DFT results

non-polar orthorhombic Hf0.5Zr0.5O2 (space group Pbcn) co-doped with 12.5 cat.% Sc and 6.25 cat.% Mo, stress-free, one quasi-random Hf13Zr13Sc4Mo2O64 cell; r2SCAN+rVV10 (remark: not checked against measurements); pseudocubic short-axis length 4.926 Å; intermediate pseudocubic lattice parameter 5.188 Å; long-axis lattice parameter of the pseudocubic cell 5.690 Å
hydroxylated m-ZrO2(-111) slab with 4.5 bridge-bonded OH per nm² of surface, C atom (in C5H9O2; bonded to 3 H and C; one of 3 alike) of reacted tBuCOOH (split into C5H9O2 (on Zr) and H (on O)), coverage 0.75 per nm²; HSE06 ΔSCF on r2SCAN+rVV10 geometries (remark: not checked against measurements; other products may be lower); core-level C 1s binding-energy shift (relative to C bonded to 3 H and C in gaseous tBuCOOH, a mean over 3 such atoms) -0.81 eV